Computed values

Task: estimate the r2SCAN result for Hf₇B₁₀N₂(0001) [P6̄m2].
Answer: surface energy per unit area 3.44 J m⁻²

Task: estimate the r2SCAN result for Ga₆Cu₆Mg [Immm].
Answer: ΔH_f -0.13 eV atom⁻¹

Task: estimate the r2SCAN result for Pd₆Y₂B [R3̄m].
Answer: total magnetic moment per atom 0.00 μB/atom

Task: estimate the DD-RSH-CAM with spin-orbit coupling result for CdAl4P4Se [R3m].
Answer: calculated E_gap 2.42 eV

Q: What does r2SCAN give for SnNi₂Zr₂(112) [P4₂/mnm] (non-spin-polarized)?
A: The electron work function is 3.91 eV.

Task: estimate the r2SCAN result for Ba7NiIr8F48 [P1].
Answer: calculated E_gap 0.00 eV

Task: estimate the r2SCAN result for NbTiC₂ [R3̄m].
Answer: ΔH_f -0.84 eV atom⁻¹

Task: estimate the r2SCAN result for CoTe [P6₃/mmc].
Answer: largest atomic magnetic moment 1.53 μB, magnetic polarization J 0.00 T, magnitude of the spin polarisation P at the Fermi energy 0.00 % and FM stabilisation energy against the most favourable competing order -10 meV per magnetic atom

Q: What does r2SCAN give for Mn₁₃Si₃ [P4mm]?
A: The volumetric mass density is 6.61 g/cm3, the E_compound − E_competing phases is 60 meV per atom, the cohesive energy per atom is 3.65 eV atom⁻¹ and the density of states at the Fermi level is 0.61 per eV per atom.

Q: What does r2SCAN give for Ca2PtGa3 [Cm]?
A: The bulk modulus B_0 is 67 GPa.

Task: estimate the r2SCAN result for Ga₂Ir₂Ta [I4/mmm].
Answer: shear modulus μ 56 GPa and modulus of elasticity 153 GPa

Task: estimate the r2SCAN result for Ta₄Ba₃O₁₂ [P4/mmm].
Answer: shear modulus μ 114 GPa and modulus of elasticity 289 GPa